First-principles data

| Formula | Symmetry | Case | Method | Remark | Result |
|---|---|---|---|---|---|
| Sc3Ga2Al2N7 | R-3m | - | r2SCAN | - | lowest zone-center optical phonon frequency (negative if imaginary) 83.72 1/cm |
| Co1 Ni1 Ta1 | P6$_{3}$/mmc | using the TaIrCo cell parameters | PBEsol | - | lowest zone-center optical phonon frequency (negative if imaginary) -45.08 1/cm |
| SnPtS2Te2 | P2/m | -3.6% uniaxial strain along [100], other dimensions held | optB88-vdW | - | lowest zone-center optical phonon frequency (negative if imaginary) 72.49 1/cm |
| O1 Pb2 Sn1 Sr1 | P4/mmm | using the Ba$_{2}$SrSnO cell parameters | vdW-DF-cx | - | lowest zone-center optical phonon frequency (negative if imaginary) -136.0 1/cm |
| CuBiTiS4 | Imma | on the lattice of CuBiHfS4 | PBEsol | - | lowest zone-center optical phonon frequency (negative if imaginary) -66.21 1/cm |
| V$_{2}$CSn MAX phase | P6$_{3}$/mmc | - | PBEsol | - | lowest zone-center optical phonon frequency (negative if imaginary) 76.02 1/cm |
| As1 Bi1 Ga1 In1 | P3m1 | using the InGaPBi cell parameters | HSE06 | - | lowest zone-center optical phonon frequency (negative if imaginary) 30.73 1/cm |
| layered hexagonal MgMoN$_{2}$ | - | +4.5% isotropic strain within the (10$\bar{1}$0) plane | PBEsol | - | lowest zone-center optical phonon frequency (negative if imaginary) 94.84 1/cm; one-third of the trace of the high-frequency dielectric tensor 11.85; long-wavelength index of refraction (isotropic average) 3.442 |
| Au1 Ta4 | I4/m | -1% isotropic strain within the (110) plane | PBEsol | - | lowest zone-center optical phonon frequency (negative if imaginary) 101.8 1/cm |
| A15 V3Sn | Pm-3n | +1% biaxial strain in the (001) plane | r2SCAN | - | lowest zone-center optical phonon frequency (negative if imaginary) 89.09 1/cm |
| wurtzite magnesium telluride | P6$_{3}$mc | strained +1.5% in shear between [11$\bar{2}$0] and [1$\bar{1}$00] | PBEsol | - | lowest zone-center optical phonon frequency (negative if imaginary) 36.08 1/cm; one-third of the trace of the high-frequency dielectric tensor 5.598; long-wavelength index of refraction (isotropic average) 2.366 |
| Al3 As2 Sb1 | P3m1 | - | LDA | - | lowest zone-center optical phonon frequency (negative if imaginary) 51.63 1/cm |
| As1 Sb1 Sn1 Zn1 | I2$_{1}$2$_{1}$2$_{1}$ | - | r2SCAN | - | lowest zone-center optical phonon frequency (negative if imaginary) 55.83 1/cm; directionally averaged lattice thermal conductivity κ$_{L}$ at room temperature 11.27 W/m-K; lattice thermal conductivity (κ$_{xx}$ + κ$_{yy}$ + κ$_{zz}$)/3 at room temperature with one isotope per element 11.51 W/m-K |
| Cs1 Rb1 S4 Sn1 Th1 | P2/m | - | r2SCAN | - | lowest zone-center optical phonon frequency (negative if imaginary) -27.21 1/cm |
| 3R-TaS2 | R3m | -3% uniaxial strain along [0001] | r2SCAN+D3(BJ) | - | lowest zone-center optical phonon frequency (negative if imaginary) 235.4 1/cm |
| K2S | Fm-3m | - | PBEsol | - | lowest zone-center optical phonon frequency (negative if imaginary) 126.9 1/cm; directionally averaged lattice thermal conductivity κ$_{L}$ at room temperature 3.712 W/m-K; lattice thermal conductivity (κ$_{xx}$ + κ$_{yy}$ + κ$_{zz}$)/3 at room temperature with one isotope per element 3.738 W/m-K |
| SrCoO6I | P312 | - | BLYP | - | lowest zone-center optical phonon frequency (negative if imaginary) 118.8 1/cm |
| Al3 Ir2 Mn1 | P4/mmm | - | PET-OMat-S (machine-learned potential) | - | lowest zone-center optical phonon frequency (negative if imaginary) 92.16 1/cm |
| Au1 Mg4 Rh1 | P4/mmm | - | PET-OMAD-S (machine-learned potential) | - | lowest zone-center optical phonon frequency (negative if imaginary) 50.74 1/cm |
| Au2 B1 | P6$_{3}$/mmc | - | SevenNet-0 (machine-learned potential) | doubtful: it relaxed to a cell whose proportions differ from the given one's by over 8% | lowest zone-center optical phonon frequency (negative if imaginary) 37.00 1/cm |
| Al4 In2 P3 Sb3 | P3m1 | using the In$_{2}$Ga$_{4}$P$_{3}$Sb$_{3}$ cell parameters | PBEsol | - | lowest zone-center optical phonon frequency (negative if imaginary) 31.85 1/cm |
| Ga2 Ru1 | Fddd | P = 1.5 GPa | r2SCAN | - | lowest zone-center optical phonon frequency (negative if imaginary) 80.85 1/cm |
| Co1 Ge3 Ni2 | P4/mmm | - | PBEsol | - | lowest zone-center optical phonon frequency (negative if imaginary) 66.67 1/cm |
| Se5S3 | P1 | at 6 GPa | HSE06+D3 | - | lowest zone-center optical phonon frequency (negative if imaginary) 40.36 1/cm |